bare (110) face of tungsten, reaction [C3H5O]* + Hf(NMe2)4 → NMe2* + [C3H5O]Hf(NMe2)3 (Hf(NMe2)4 = tetrakis(dimethylamido)hafnium) at a full inhibitor layer of acetone (bound by acetone → C3H5O* + ½ H2; 4.7 per nm²), 1.48 nm² cell, gas at 10 Pa by transition-state theory on r²SCAN+rVV10 (remark: not checked against measurements; with estimated vibrations) => log10 of the net rate per site in s⁻¹, ignoring competing reactions (150 °C) -18.7, log10 of the net rate per site in s⁻¹, ignoring competing reactions (250 °C) -16.4, log10 of the net rate per site in s⁻¹, ignoring competing reactions (350 °C) -14.8
bare amorphous HfO2 surface, reaction MoF6 → MoF5* + F*, 1.19 nm² cell, gas at 10 Pa by transition-state theory on r²SCAN+rVV10 (remark: this method missed its lab check on sticking probabilities; a higher saddle may lie on the way; a lower, reacted state exists; an upper limit; includes a rearrangement of the surface; no saddle was found; one patch of a glass that a learned potential made) => log10 of the net rate per site in s⁻¹, ignoring competing reactions (150 °C) 4.2, log10 of the net rate per site in s⁻¹, ignoring competing reactions (250 °C) 4.2, log10 of the net rate per site in s⁻¹, ignoring competing reactions (350 °C) 4.2, log10 of the net rate per site in s⁻¹, ignoring competing reactions (450 °C) 4.1
hydroxylated monoclinic ZrO2(-111) with 4.5 bridging OH nm⁻², reaction O-H* + Zr(NMe2)4 → O-Zr(NMe2)3* + HNMe2 (Zr(NMe2)4 = tetrakis(dimethylamido)zirconium) at a full inhibitor layer of acetylacetone (enol) (bound by Hacac + OH* → C5H7O2* + H2O; 3.0 per nm²), 1.33 nm² cell, gas at 10 Pa by transition-state theory on HSE06-D3(BJ)//r²SCAN+rVV10 (remark: not checked against measurements; the inhibitors move aside, over an unknown barrier; with estimated vibrations) => log10 of the net rate per site in s⁻¹, ignoring competing reactions (150 °C) -34.6, log10 of the net rate per site in s⁻¹, ignoring competing reactions (250 °C) -29.4, log10 of the net rate per site in s⁻¹, ignoring competing reactions (350 °C) -26.0
bare Ru(0001), reaction Ru(EtCp)2 → C14H17Ru* + H* (by C-H scission; Ru(EtCp)2 = bis(ethylcyclopentadienyl)ruthenium) at a full inhibitor layer of butylsilane (bound by SiH3(nBu) → SiC4H10* + H2; 6.3 per nm²), less one molecule per cell,, 1.57 nm² cell, gas at 10 Pa by transition-state theory on optB88-vdW//r²SCAN+rVV10 (remark: not checked against measurements; from a constrained structure, not a true saddle; the final products' energy is unknown; the reference layer relaxed to a lower form; with estimated vibrations) => log10 of the net rate per site in s⁻¹, ignoring competing reactions (150 °C) -46.9, log10 of the net rate per site in s⁻¹, ignoring competing reactions (250 °C) -38.3, log10 of the net rate per site in s⁻¹, ignoring competing reactions (350 °C) -32.3
Si(100)-(2×1), with one OH and one H on each dimer, and every OH on the same side of the row, reaction Si-H* + Hf(NEtMe)4 → Si-Hf(NEtMe)3* + HNEtMe (Hf(NEtMe)4 = tetrakis(ethylmethylamido)hafnium), 1.18 nm² cell, gas at 10 Pa by transition-state theory on ωB97M-V//r²SCAN+rVV10 (remark: r2SCAN+rVV10 missed its lab check on sticking probabilities; crowded by its periodic images; with estimated vibrations) => log10 of the net rate per site in s⁻¹, ignoring competing reactions (150 °C) -4.5, log10 of the net rate per site in s⁻¹, ignoring competing reactions (250 °C) -4.7, log10 of the net rate per site in s⁻¹, ignoring competing reactions (350 °C) -4.8, log10 of the net rate per site in s⁻¹, ignoring competing reactions (450 °C) -4.8
amorphous Al2O3 with 7.2×10¹⁴ OH/cm², reaction O-H* + MoO2(acac)2 → O-MoO2(acac)* + Hacac (MoO2(acac)2 = bis(acetylacetonato)dioxomolybdenum) at a full inhibitor layer of (dimethylamino)trimethylsilane (bound by SiMe3(NMe2) + H* → SiC3H9* + C2H7N; 2.7 per nm²), 1.11 nm² cell, gas at 10 Pa by transition-state theory on ωB97M-V//r²SCAN+rVV10 (remark: not checked against measurements; from a constrained structure, not a true saddle; one patch of a glass that a learned potential made; the slab has a lower form; the true top may be higher; with estimated vibrations) => log10 of the net rate per site in s⁻¹, ignoring competing reactions (150 °C) -9.0, log10 of the net rate per site in s⁻¹, ignoring competing reactions (250 °C) -8.1, log10 of the net rate per site in s⁻¹, ignoring competing reactions (350 °C) -7.5
TiN(100) (clean surface), reaction [C6H6N]* + LaCp3 → C5H5* + [C6H6N]La(C5H5)2 (LaCp3 = tris(cyclopentadienyl)lanthanum) at a full inhibitor layer of aniline (bound by aniline → C6H6N* + ½ H2; 4.5 per nm²), 1.78 nm² cell, gas at 10 Pa by transition-state theory on r²SCAN+rVV10 (remark: not checked against measurements; an inhibitor lifts off the surface, over an unknown barrier; from a constrained structure, not a true saddle; its electronic state is in doubt; the final products' energy is unknown; with estimated vibrations) => log10 of the net rate per site in s⁻¹, ignoring competing reactions (150 °C) -27.7, log10 of the net rate per site in s⁻¹, ignoring competing reactions (250 °C) -22.6, log10 of the net rate per site in s⁻¹, ignoring competing reactions (350 °C) -19.2
bare Cu(111), reaction Mn(iPr-amd)2 → C16H33MnN4* + H* (by C-H scission; Mn(iPr-amd)2 = bis(N,N'-diisopropylacetamidinato)manganese), 1.48 nm² cell, gas at 10 Pa by transition-state theory on optB88-vdW//r²SCAN+rVV10 (remark: r2SCAN+rVV10 missed its lab check on sticking probabilities; assumes that the H is carried off; crowded by its periodic images; the adsorbed molecule has a nearly broken bond; with estimated vibrations) => log10 of the net rate per site in s⁻¹, ignoring competing reactions (150 °C) 2.0, log10 of the net rate per site in s⁻¹, ignoring competing reactions (250 °C) 4.0, log10 of the net rate per site in s⁻¹, ignoring competing reactions (350 °C) 4.0, log10 of the net rate per site in s⁻¹, ignoring competing reactions (450 °C) 3.6